Computed values

We ran DD-PBE0 on HSE06 geometries on the Ti_{Hf}–Zr_{Hf} center in o-HfO2 (space group Pca21) (charge -2, spin 1, about C1 symmetry, nucleus: Ti with 7 O at 2.15 to 2.40 Å, part of the defect and with the most spin) (remark: transition-metal guests' couplings missed their lab check; the electron may be partly the host's own; the orbital term is left out, and may be large) and found that its dipolar hyperfine constant T for ⁴⁷Ti (A∥ = a_iso + 2T) is -1.87 MHz.